First-principles data

DFT (PBEsol) run on cubic PbTiO3 (Pm-3m), started as Pmmm finished: total energy with respect to the Pm3̄m structure = 0.01 meV atom⁻¹
MACE-MPA-0 (machine-learned potential) run on ordered Sn₁.₅Ge₀.₅C (Imm2, No. 44) finished: Debye temperature ΘD from the average sound velocity = 290.3 K
DFT-LDA run on Pb7S5Te2 (C2/m) (remark: doubtful: the gap is so narrow that the bands may be inverted) finished: directionally averaged hole effective mass (harmonic mean) = 0.118 m_0
PBE0@PBE run on Li7SbO6 (R3) finished: calculated E_gap = 6.30 eV
PET-OMat-S (machine-learned potential) run on InGa6AlN8 (Pm), -0.5% biaxial strain in the (010) plane finished: volume per atom = 12.0 Å3/atom
hybrid DFT (HSE06) run on ordered Sc₀.₆In₀.₄N (R3̄m, No. 166), +1.5% biaxial strain in the (0001) plane, other dimensions held finished: calculated E_gap = 2.40 eV
DFT (PBEsol) run on ordered Hf₀.₅Zr₀.₂₅Ti₀.₂₅O₂ (C222, No. 21), +1% biaxial strain in the (001) plane finished: ΔE vs. the undeformed cell = 1.467 meV atom⁻¹, average in-plane normal stress (+ tensile, − compressive) = 1.826 GPa
PET-OMat-S (machine-learned potential) run on Fe₆NiPd (P4/mmm, No. 123), -4.5% biaxial strain in the (001) plane finished: volume per atom = 12.2 Å3/atom